Calculated properties

At the RPA@r2SCAN level, AlPtTi [P6₃/mmc] shows a heat of formation of -0.94 eV/atom.

At the PET-OMat-S+D3(BJ) (machine-learned potential) level, As₂S₂Se [R3̄m] shows a Voigt–Reuss–Hill shear modulus of 17.72 GPa, a Hill Young's modulus E_H of 44.93 GPa, a single-crystal elastic constant C11 of 80.69 GPa, a single-crystal elastic constant C12 of 33.11 GPa, a single-crystal elastic constant C13 of 17.89 GPa and a single-crystal elastic constant C33 of 31.12 GPa.

At the r2SCAN level, TaVNi₂O₆ [R3] shows a heat of formation of -2.21 eV/atom.

According to MS-B86bl, RuGdGe₂ [P2₁/m] has a calculated bandgap energy of 0.00 eV.

According to WC, Pd₃Y₂Zn [P4/mmm] (under biaxial strain of -2% in the (001) plane) (remark: doubtful: the k-mesh, or the interpolation on it, may be too coarse) has a N(E) within ~0.2 eV of E_F of 0.535 states/eV per atom.

At the HSE06 level, AuCu2GeTe4 [Aem2] (remark: doubtful: it includes the strain energy of another functional's geometry) shows an energy relative to the I4̄2m ordering of 2.718 meV/atom.

According to r2SCANh, Pb₃STeSe [C2/m] (under biaxial strain of +1.2% in the (100) plane) has a mean atomic volume of 30.4 A^3/atom.

At the r2SCAN level, elemental tin [C2/m] (remark: without LO-TO splitting) shows a highest phonon wavenumber at q = 0 (without LO–TO splitting) of 201 cm⁻¹. Measurements on Sn (β-Sn, I41/amd) find a highest zone-centre phonon of 126.6 cm⁻¹ (Γ5 mode, zero-pressure value of fit to pressure data, Raman spectroscopy).